Calculated properties

r2SCAN run on amorphous indium gallium oxide with an atomic In:Ga ratio of 1:5, O atom (bonded to 3 Ga; 3.28 Å from the defect) at interstitial H (charge -1; as a hydroxyl; nearest metals Ga at 2.3 Å, Ga at 2.6 Å, In at 2.7 Å, Ga at 2.8 Å and Ga at 3.1 Å) (remark: not checked against measurements; a learned potential made the glass; metals trap two of the electrons, and in HSE06 such forms are almost never as stable as charge +1; without the cell's charged background, about 0.2 eV higher per unit of positive charge; with the core hole its sign may differ) finished: initial-state O 1s binding energy relative to the average for oxygen in the defect-free film = 0.34 eV, ΔEB(O 1s, initial state) with respect to the same site in the defect-free cell = 0.26 eV
r2SCAN run on amorphous In-Ga-Zn oxide (In:Ga:Zn = 1:3:2), O atom (bonded to 1 In, 1 Ga and 1 Zn; to 1 In, 2 Ga and 1 Zn without the defect; 3.93 Å from the defect) at interstitial H (charge +1; as a hydroxyl; nearest metals Ga at 2.4 Å, Zn at 2.6 Å, Ga at 2.7 Å, Ga at 2.9 Å and Zn at 3.0 Å) (remark: not checked against measurements; a learned potential made the glass; without the cell's charged background, about 0.2 eV higher per unit of positive charge; with the core hole its sign may differ) finished: initial-state O 1s binding energy relative to the average for oxygen in the defect-free film = -0.66 eV, ΔEB(O 1s, initial state) with respect to the same site in the defect-free cell = -0.21 eV
r2SCAN run on amorphous InGaZnO4 of low density (5.53 g/cm³), O atom (bonded to 1 Ga and 2 Zn; 3.48 Å from the defect) at interstitial H (charge +1; as a hydroxyl; nearest metals Ga at 2.3 Å, Zn at 2.4 Å, Zn at 2.5 Å, Zn at 2.5 Å and Ga at 2.9 Å) (remark: not checked against measurements; a learned potential made the glass; without the cell's charged background, about 0.2 eV higher per unit of positive charge; with the core hole its sign may differ) finished: initial-state O 1s binding energy relative to the average for oxygen in the defect-free film = 0.11 eV, ΔEB(O 1s, initial state) with respect to the same site in the defect-free cell = 0.11 eV
r2SCAN run on amorphous Ga-Zn oxide (Ga:Zn = 1:1), O atom (bonded to 1 Ga and 2 Zn; 2.42 Å from the defect) at an O vacancy (charge +2; the missing O was bonded to 2 Ga and 1 Zn; nearest metals Zn at 1.8 Å, Ga at 2.0 Å, Ga at 2.4 Å, Ga at 3.0 Å and Zn at 3.2 Å) (remark: not checked against measurements; a learned potential made the glass; without the cell's charged background, about 0.2 eV higher per unit of positive charge; with the core hole its sign may differ) finished: initial-state O 1s binding energy relative to the average for oxygen in the defect-free film = 0.01 eV, ΔEB(O 1s, initial state) with respect to the same site in the defect-free cell = 0.41 eV
r2SCAN run on amorphous InGaZnO_x (In/Ga/Zn molar ratio 1/4/1), O atom (bonded to 1 In and 2 Ga; to 2 In and 2 Ga without the defect; 3.82 Å from the defect) at interstitial H (charge -1; as a hydroxyl; nearest metals Ga at 2.3 Å, Ga at 2.5 Å, Ga at 2.5 Å, Ga at 2.6 Å and Ga at 2.7 Å) (remark: not checked against measurements; a learned potential made the glass; it may ionize in a larger cell; metals trap two of the electrons, and in HSE06 such forms are almost never as stable as charge +1; without the cell's charged background, about 0.2 eV higher per unit of positive charge; with the core hole its sign may differ) finished: initial-state O 1s binding energy relative to the average for oxygen in the defect-free film = 0.09 eV, ΔEB(O 1s, initial state) with respect to the same site in the defect-free cell = -0.59 eV
r2SCAN run on amorphous indium zinc oxide with an atomic In:Zn ratio of 1:3, O atom (bonded to 2 In and 2 Zn; to 3 In and 1 Zn without the defect; 3.40 Å from the defect) at an O vacancy (charge +2; the missing O was bonded to 2 In and 2 Zn; nearest metals Zn at 2.1 Å, Zn at 2.5 Å, In at 2.5 Å, Zn at 2.9 Å and In at 2.9 Å) (remark: not checked against measurements; a learned potential made the glass; includes a lasting rearrangement of the glass; without the cell's charged background, about 0.2 eV higher per unit of positive charge; with the core hole its sign may differ) finished: initial-state O 1s binding energy relative to the average for oxygen in the defect-free film = -0.24 eV, ΔEB(O 1s, initial state) with respect to the same site in the defect-free cell = -0.30 eV
r2SCAN run on amorphous Ga-Zn oxide (Ga:Zn = 2:1), O atom (bonded to 2 Ga and 1 Zn; 3.35 Å from the defect) at an O vacancy (charge 0; the missing O was bonded to 2 Ga and 1 Zn; nearest metals Zn at 1.6 Å, Ga at 1.7 Å, Ga at 2.4 Å, Ga at 3.1 Å and Ga at 3.2 Å) (remark: not checked against measurements; a learned potential made the glass; with the core hole its sign may differ) finished: initial-state O 1s binding energy relative to the average for oxygen in the defect-free film = 0.33 eV, ΔEB(O 1s, initial state) with respect to the same site in the defect-free cell = 0.07 eV
r2SCAN run on amorphous indium zinc oxide with an atomic In:Zn ratio of 5:1, O atom (of a hydroxyl; neighbours Zn at 2.02 Å (which has 4 O), In at 2.19 Å (5 O), In at 2.35 Å (6 O); H at 0.988 Å; 0.99 Å from the defect) at two interstitial H from a split H2 (charge 0; as one H on metal and a hydroxyl; the metals nearest to either H are In at 1.8 Å, Zn at 2.3 Å, In at 2.6 Å, In at 2.8 Å and In at 3.2 Å) (remark: not checked against measurements; a learned potential made the glass; with the core hole its sign may differ) finished: initial-state O 1s binding energy relative to the average for oxygen in the defect-free film = 0.47 eV, ΔEB(O 1s, initial state) with respect to the same site in the defect-free cell = 1.15 eV